DFT results

Q: What does vdW-DF2 give for rhombohedral InPbTe (R-3m)?
A: The E_f is -0.13 eV/atom.

Q: What does optB88-vdW give for trigonal Sn₂WMoS₈ (P3m1)?
A: The E_f is -0.51 eV/atom.